Q: What does hybrid DFT (HSE06) give for substitutional sulfur in Si (charge-neutral) (remark: rough, as its electronic state depends on the k-points; the force constants are rough)?
A: The on-site force constant of S (softest direction) is 4.4 eV/Å², the on-site force constant of S (intermediate direction) is 4.4 eV/Å² and the on-site force constant of S (stiffest direction) is 6.9 eV/Å².

Q: What does hybrid DFT (HSE06) give for silicon-site tin adjacent to silicon-site magnesium in low quartz (SiO₂) (charge -1, spin 1/2, about C1 symmetry, nucleus: O with 1 Si at 1.60 Å and 1 Mg at 1.91 Å, 2.31 Å from the atom with the most spin) (remark: HSE06, which gave the structure, may spread the hole too far)?
A: The isotropic ¹⁷O hyperfine coupling a is -67.2 MHz, the axial ¹⁷O hyperfine coupling b (A∥ = a + 2b) is -55.1 MHz, the quadrupole coupling eQVzz/h of ¹⁷O is -4.79 MHz, the field-gradient asymmetry η is 0.86, the net spin on the atom (in its Voronoi cell) is 0.337 electrons and the net s spin on the atom (in its PAW sphere) is 0.011 electrons.

Q: What does r2SCAN molecular dynamics give for the recoil ejection of Mo from the surface of S/Mo(100) at a coverage of 5.1 atoms/nm² (single MD trajectory, 7.681 eV outward normal recoil of Mo (9 Mo-Mo, 2 Mo-S surface bonds, depth 1.06 Å below the top atom), cell area 0.79 nm², 0 K)?
A: The kinetic energy of the Mo along the normal (at 14.66 fs) is 6.54 eV, the kinetic energy of the Mo along the normal (at 27.67 fs) is 5.16 eV, the kinetic energy of the Mo along the normal (at 45.41 fs) is 3.95 eV, the kinetic energy of the Mo along the normal (at 65.81 fs) is 2.89 eV, the kinetic energy of the Mo along the normal (at 85.69 fs) is 2.09 eV and the kinetic energy of the Mo along the normal (at 115.42 fs) is 1.28 eV.

Task: estimate the ωB97M-V/SMD//B3LYP-D4 result for the aqueous cleavage of the Si-Si bond of Si(OH)2-Si on an edge of a ten-atom cage cut from silicon and capped with H, as on a (100) face (a cluster model of silicon) by acid hydrolysis with H3O⁺ (direct reaction in 1 M etchant without forming an adduct, 3 extra explicit solvent waters) (remark: this method missed its lab check; the change with temperature is unreliable; probably too high, as the hydronium must stay beside the bond).
Answer: Gibbs energy barrier at 80 °C (largest rise from the reactants or any minimum reached first) 133.1 kJ/mol, log10 of the Eyring rate per bond in s⁻¹ (80 °C, 1 mol/L of etchant) -6.8, Gibbs energy barrier at 160 °C (largest rise from the reactants or any minimum reached first) 151.8 kJ/mol and log10 of the Eyring rate per bond in s⁻¹ (160 °C, 1 mol/L of etchant) -5.4

Task: estimate the DD-PBE0 on HSE06 geometries result for oxygen-site fluorine adjacent to oxygen-site fluorine in α-Al₂O₃ (R3̄c) (charge +1, spin 1/2, about C2 symmetry, nucleus: O with 4 Al at 1.80 to 1.99 Å, 1.8 Å from the atom with the most spin, mean of 2 alike, the lower in isotropic coupling's size of 2 such) (remark: this charge is never the stable one).
Answer: isotropic ¹⁷O hyperfine coupling a -8.44 MHz, axial ¹⁷O hyperfine coupling b (A∥ = a + 2b) -0.92 MHz, quadrupole coupling eQVzz/h of ¹⁷O 2.19 MHz and net spin on the atom (in its Voronoi cell) 0.004 electrons

Task: estimate the rev-vdW-DF2 result for the dissociation of adsorbed Al(CH₃CH(CH₂)CH₃)3Cl into adsorbed Al(CH₃CH(CH₂)CH₃)3 and adsorbed Cl on Al-terminated D0₂₃-ZrAl₃(110) (remark: this method missed its lab check; a reactant or product has no intact minimum).
Answer: activation barrier from the adsorbed reactant 0.41 eV

Q: What does rev-vdW-DF2 give for the reaction SiH3CH3* → SiH2CH3* + H* on Si-terminated tetragonal WSi2(112) precovered with 14.5 Si per nm² (1.24 nm² cell) (remark: the surface itself rearranges; the layer rearranges into a lower form than its reference; the search may have missed a lower arrangement of the layer)?
A: The Si-H distance in the transition state (breaking bond) is 1.70 Å, the magnitude of the transition state's imaginary frequency (rigid slab) is 188 cm-1, the net Bader charge on the adsorbate in the transition state is -0.22 e and the zero-point correction to the forward barrier is -0.05 eV.

Q: What does DFT (r2SCAN) give for an O atom (bonded to 4 In at 2.05 to 2.29 Å) in amorphous indium-zinc oxide (2:1 In:Zn) (quenched structure 3, no defects) (remark: such values missed their lab check; a learned potential made the glass)?
A: The quadrupole coupling C_Q of ¹⁷O is -2.68 MHz and the field-gradient asymmetry η is 0.53.

Q: What does ωB97M-V//ωB97X-D3(BJ) give for the gas-phase dissociation CuF(hfac)⁺ → Cu(hfac)⁺ + F (hfac: hexafluoroacetylacetonato) (remark: not checked against measurements; a ground state's spin is unsure)?
A: The dissociation energy at 0 K is 2.44 eV.

Task: estimate the r2SCAN on r2SCAN+rVV10 geometries result for a C atom (bonded to 3 H and In; one of 3 alike) of intact adsorbed InMe3 on AlN(10-10), with one OH on each top Al and one H on each top N (coverage 1.08 per nm²) (remark: the surface is metastable, as it has a lower form).
Answer: Bader charge of C (ground state) -0.39 e, Bader charge of C (with the core hole, counting its charge) -1.19 e, adsorbate's gain of Bader electrons with the core hole (which overstates the charge transfer) 0.07 and range of the initial-state C 1s shifts over the like atoms (highest less lowest) 0.31 eV

Task: estimate the r2SCAN+rVV10 result for a single Mn adatom on Pt(111) under 3% of biaxial tension (remark: this method missed its lab check on metal adatoms; the slab's magnetism may be an artefact).
Answer: adsorption energy from the free atom (negative if bound) -4.364 eV

Q: What does DD-PBE0 on HSE06 geometries give for C on Ge's site next to S on Ge's site in diamond-cubic Ge (Fd-3m) (at the measured lattice, charge +1, spin 1/2, about C3v symmetry, nucleus: Ge with 1 C at 2.00 Å and 3 Ge at 2.46 to 2.50 Å, 2.0 Å from the atom with the most spin, mean of 3 alike) (remark: the isotropic part lacks core polarization)?
A: The isotropic ⁷³Ge hyperfine coupling a is 7.78 MHz and the axial ⁷³Ge hyperfine coupling b (A∥ = a + 2b) is -0.27 MHz.

Q: What does LDA on PBEsol geometries give for C atoms randomly occupying interstitial sites in CoSi (P2₁3) (c = 3.1/100 per lattice site, FM starting guess) (remark: the interstitials may not be on their most stable site)?
A: The density of states at the Fermi level is 0.28 states/(eV atom).

Task: estimate the rev-vdW-DF2 result for SiH₂Cl₂ adsorbed on silicon-terminated IrSi(011) (lattice axes b < a < c) with a precoverage of 5.1 F per nm² (surface cell area 1.57 nm²) (remark: it may split as it lands).
Answer: net Bader charge on the adsorbate 0.15 e, work function change on adsorption -0.35 eV and highest harmonic wavenumber of the adsorbate 2251 cm-1

Q: What does DFT (r2SCAN) give for an O atom (bonded to 2 In and 2 Ga; 3.54 Å from the defect) at an O vacancy with one H 2.7 Å away (charge -1; as H on metal; the missing O was bonded to 1 In and 2 Ga; the metals nearest to the vacant site are Ga at 0.8 Å, In at 2.3 Å, Ga at 2.8 Å, Ga at 3.2 Å and Ga at 3.5 Å) in amorphous indium-gallium oxide (1:2 In:Ga) (remark: not checked against measurements; a learned potential made the glass; metals trap two of the electrons, and in HSE06 such forms are almost never as stable as charge +1; without the cell's charged background, about 0.2 eV higher per unit of positive charge; with the core hole its sign may differ)?
A: The initial-state O 1s binding-energy shift (relative to its element's mean in the defect-free film) is 0.24 eV and the initial-state O 1s binding-energy shift (relative to the same atom without the defect) is -0.16 eV.

Q: What does rev-vdW-DF2 give for single Hf atom on freestanding monolayer 1H-TaS₂ with an O_S substitutional defect in the upper face (at the transition state for crossing the sheet)?
A: The shortest Hf-Ta distance is 3.09 Å and the deformation energy of the sheet is 6.56 eV.

Q: What does ωB97M-V/SMD//B3LYP-D4 give for Hf silicate Si-O scission by F⁻(aq) (cluster model SiF₃-OHf(OH)₃) (explicit solvation by 3 further H2O, 1 mol dm⁻³ etchant, by an associative mechanism) (remark: this method missed its lab check; the metal has fewer neighbors than in many solids, so may react far more easily than its film; the metal may hold too few waters; forms with a further bridge, which can be much lower, were left out)?
A: The Gibbs energy barrier at 25 °C (largest rise from the reactants or any minimum reached first) is 42.7 kJ/mol and the log10 of the Eyring rate per bond in s⁻¹ (25 °C, 1 mol/L of etchant) is 5.3.

Task: estimate the LAK on r2SCAN geometries result for a Ga atom (bonded to 4 O; 3.25 Å from the defect) at interstitial H (charge -1; as a hydroxyl; nearest metals Ga at 2.5 Å, Ga at 2.5 Å, Ga at 2.5 Å, Zn at 2.6 Å and Ga at 3.2 Å) in amorphous gallium-zinc oxide (5:1 Ga:Zn) (remark: such values missed their lab check; a learned potential made the glass; metals trap two of the electrons).
Answer: quadrupole coupling C_Q of ⁷¹Ga -18.8 MHz

Task: estimate the DFT (r2SCAN) result for antimony-doped anatase TiO₂ (I41/amd), 1.56% Ti-site substitution, 4.6×10²⁰ cm⁻³ (non-SOC calculation, ordered array of neutral impurities, host at its undoped r2SCAN lattice constants) (remark: the same calculation in HSE06 missed its lab check).
Answer: optical effective mass along c (undoped host with as many electrons in rigid bands) 5.09 m_e and optical effective mass perpendicular to c (undoped host with as many electrons in rigid bands) 0.541 m_e

Q: What does DD-PBE0 on HSE06 geometries give for hafnium-site scandium adjacent to oxygen-site nitrogen in HfZrO₄ (Pc) (ferroelectric orthorhombic phase with alternating (001) planes of Hf and Zr, q = +3, S = 1/2, at the O site neighboring 2 Hf and 1 Zr at 2.11 Å on average, near-C1 symmetry)?
A: The net spin on all the Hf atoms is 0.00 electrons, the net spin on all the N atoms is 0.56 electrons, the net spin on all the O atoms is 0.41 electrons, the net spin on all the Sc atoms is 0.01 electrons and the net spin on all the Zr atoms is 0.01 electrons.

Q: What does DFT (PBEsol) give for non-polar orthorhombic Hf₀.₅Zr₀.₅O₂ (space group Pbcn) co-doped with 3.12 cat.% Ge and 3.12 cat.% Ce (fully relaxed Hf₁₅Zr₁₅GeCeO₆₄ supercell, one special quasi-random structure) (remark: not checked against measurements)?
A: The energy relative to the polar Pca21 phase is 71.7 meV per formula unit.

Task: estimate the HSE06 on r2SCAN+rVV10 geometries result for layered hexagonal AlN alloyed with Be and Ti (12.5% and 12.5% of the cation sublattice, respectively), flat layers imposed (fully relaxed Al₃₆Be₆Ti₆N₄₈ supercell, one special quasi-random structure) (remark: not checked against measurements).
Answer: energy relative to the wurtzite phase 146.0 meV per formula unit

Task: estimate the DFT (r2SCAN) result for gallium-site silicon adjacent to gallium-site magnesium in beta-Ga₂O₃ (charge 0, at a 6-fold site of Ga and a 4-fold site of Ga, C1 symmetry, local vibrational mode: the highest of 4, mainly a stretch of O-Si).
Answer: share of the mode's kinetic energy (on an O 1.63 Å from the defect's Si) 0.52, share of the mode's kinetic energy (on the defect's Si) 0.39 and share of the mode's kinetic energy (on an O 1.65 Å from the defect's Si) 0.05

Q: What does DFT (r2SCAN) give for Ptᵢ migration in Nb₂N (P3̄1m) (remark: not checked against measurements; a lower, disordered structure isn't counted)?
A: The migration barrier (within the (001) plane) is 0.93 eV, the migration barrier (in all three dimensions) is 1.86 eV and the solution energy at the highest saddle (against bulk Pt) is 6.43 eV.

Task: estimate the binary-encounter-Bethe (BEB) theory on G0W0 levels//ωB97X-D3(BJ) result for gaseous FeCl2(CO)4 (name: tetracarbonyldichloroiron) (remark: not checked against measurements).
Answer: total electron-impact ionization cross section at 70 eV 21.5 Å², total electron-impact ionization cross section at 100 eV 21.8 Å², total electron-impact ionization cross section at 200 eV 18.4 Å², total electron-impact ionization cross section at 500 eV 11.5 Å² and total electron-impact ionization cross section at 1000 eV 7.15 Å²

Task: estimate the HISS result for oxygen interstitial (O_i) in a-In-Ga-Zn-O with In:Ga:Zn = 1:1:2 (at a site where it rests at charge 0 as a peroxide ion, with O bonded to In at 2.17 Å, Zn at 2.25 Å, In at 2.31 Å, and O bonded to Zn at 1.95 Å, In at 2.12 Å) (remark: a learned potential made the glass; not checked against measurements, and a related check on crystals missed; a single hole may be bound too weakly; one site in one model).
Answer: effective correlation energy U -1.10 eV

Task: estimate the r2SCAN + T-matrix and Boltzmann transport result for a sodium interstitial defect in bixbyite In₂O₃ (Ia3̄) (charge state +1, free-carrier scattering neglected) (remark: this method missed its lab check on dopants that give free carriers; the defect's scattering is probably a little low).
Answer: threshold defect concentration (lowering the lattice thermal conductivity at 300 K by 10%) 1.2e+20 cm⁻³

Task: estimate the harmonic transition-state theory on r2SCAN+rVV10//rev-vdW-DF2 result for the reaction Si₂H₆* + Cl* → SiH₃SiH₂* + HCl* on Si-terminated NbSi₂(101̄2) precovered with 9.1 Cl per nm² (surface cell area 1.53 nm²) (remark: the same calculation in rev-vdW-DF2 missed its lab check on clean surfaces' barriers; the surface itself rearranges; the layer rearranges into a lower form than its reference; an adsorbed state may be short-lived; it may split as it lands; the layer rearranges into a higher form than its reference, and a lower one may exist; the layer has a lower arrangement that the search missed; the barrier may be too high, as the path starts above the reactants' lowest state; the search may have missed a lower arrangement of the layer; may include a further rebuilding of the surface).
Answer: log10 of the forward rate constant in s⁻¹ (200 °C, per site at unit coverages) -13.5, log10 of the forward rate constant in s⁻¹ (300 °C, per site at unit coverages) -9.1 and log10 of the forward rate constant in s⁻¹ (400 °C, per site at unit coverages) -6.0

Q: What does r2SCAN+rVV10 give for the band of the antisymmetric Ti-O stretch of O bonded to Mo and three Ti (one mode per cell) at the reacting site after the step O-H* + MoO2Cl2 → O-MoO2Cl* + HCl on TiN(111) with a full layer of O on the sites of the next N layer and H on one O in three (cell area 0.9 nm²) (remark: such values missed their lab check in r2SCAN+rVV10; an idealized termination; the product may have lower forms)?
A: The harmonic wavenumber is 400 cm-1 and the harmonic wavenumber with D in place of H is 398 cm-1.

Task: estimate the DD-RSH-CAM result for niobium-site iron in ferroelectric LiNbO₃ (remark: less sure for a partly filled d or f shell; this method missed its lab check).
Answer: transition level above valence band (+4/-2) 2.31 eV, transition level below conduction band (+4/-2) 3.89 eV, transition level above valence band (-2/-3) 5.11 eV and transition level below conduction band (-2/-3) 1.08 eV

Q: What does RPBE ΔSCF on r2SCAN+rVV10 geometries give for a Mo atom (in ClMoO2; bonded to 2 O and Cl, and to O and W of the surface) of the adsorbed product of the step MoO2Cl2 → MoO2Cl* + Cl* on W(110), with half a layer of O in threefold hollows (2×1) (coverage 0.88 per nm²) (remark: not checked against measurements; the product may have lower forms; less sure for a transition metal in a compound)?
A: The core-level Mo 3d5/2 binding-energy shift (relative to Mo bonded to 2 O and 2 Cl in gaseous MoO2Cl2, after adding the adsorbate-free surface's work function) is -4.94 eV.

Task: estimate the dielectric-dependent range-separated hybrid r2SCAN result for substrate-free 1L-WSi₂N₄ with one adsorbed H atom (remark: one charge is never the lowest in HSE06 (negative U); such values missed their lab check).
Answer: transition level above valence band (+1/0) 1.72 eV, transition level below conduction band (+1/0) 1.54 eV, transition level relative to the vacuum level (+1/0) -4.07 eV, transition level above valence band (0/-1) 1.09 eV, transition level below conduction band (0/-1) 2.17 eV and transition level relative to the vacuum level (0/-1) -4.70 eV